When S4SnTa (No. 10) is calculated with PBE+D3(BJ), the lattice parameter along the a axis is 5.627 angstrom, the length of lattice vector b is 3.514 angstrom, the lattice parameter c is 6.462 angstrom, the ρ is 5.562 g/cm3, the average distance from each atom to its closest neighbor is 2.488 angstrom and the angle β between the conventional lattice vectors a and c is 90.92 degrees.
When NbAsP (C2/m) is calculated with GGA-PBE, the lattice parameter along the a axis is 9.127 angstrom, the length of lattice vector b is 3.336 angstrom, the lattice parameter c is 7.752 angstrom and the angle β between the conventional lattice vectors a and c is 118.3 degrees.
We ran GGA-PBE on K4P2Sb (No. 63) and found that its formation energy is -0.36 eV atom⁻¹.
We ran revPBE on KCd13 (Fm-3c) (remark: doubtful: the k-mesh, or the interpolation on it, may be too coarse) and found that its density of states within about 0.4 eV of the Fermi energy is 0.231 states/eV per atom.
We ran r²SCAN on a neutral missing N atom (v_N) (next to 1 Al, 1 Ga and 2 Sc) in Al2GaN4Sc (No. 6) (under +3% of biaxial strain in the (010) plane ({11-20} on the underlying hexagonal axes), 32-atom cell, from the pure elements) (remark: doubtful: it includes the strain energy of another functional's geometry) and found that its E_f is 4.03 eV.
We ran rSCAN on a sheet of Cr2Si2Te5S and found that its maximum spin magnetic moment on a single atom is 3.283 μ_B.
We ran HSE on Br5Cs2IPb2 (No. 139) and found that its calculated bandgap is 2.16 eV.
We ran GGA-PBE on the (1 0 0) CaH4Pb surface (No. 31) (5.4 Å film) and found that its ionization energy is 3.39 eV.
When a neutral As-on-In antisite (next to 2 As and 2 P) in In4PAs3 (Amm2) (32-atom cell, from the pure elements) is calculated with PET-MAD-S 1.6+D3(BJ) (machine-learned potential), the E_f is 2.00 eV.
We ran GGA-PBEsol on LaPb2Zn3 (No. 191) (remark: doubtful) and found that its density of states within about 0.4 eV of the Fermi energy is 0.524 states/eV per atom.
We ran GGA-PBEsol on CuSeO4 (Cmcm) and found that its formation energy is -0.61 eV atom⁻¹. Measurements on CuSeO4 (phase not stated) find a formation enthalpy of -114.36 kcal/mol (298 K).
When a sheet of rhombohedral Bi2Se3 (2 layers) is calculated with PET-OMat-S+D3(BJ) (machine-learned potential), the cleaving energy is 0.36 J m⁻².
We ran GGA-PBE on Hf3Sb2S3 (P-62m) and found that its calculated bandgap is 0.00 eV.
When the (111) surface of antifluorite Li2S (Fm-3m) (13.1 Å film) is calculated with HSE06@PBE, the ionization energy is 5.30 eV.
When CdSeTeZn (No. 8) is calculated with r²SCAN, the alloy formation enthalpy from the P3m1 parent compounds Cd2SeTe and Zn2SeTe is 17.55 meV per atom.
We ran r²SCAN on neutral antisite Ge on the Si sublattice (Ge_Si) (site 1 of 2) in Ge2SiSn (No. 160) (32-atom cell, from the pure elements) (remark: doubtful: it includes the strain energy of another functional's geometry) and found that its E_f is -0.10 eV.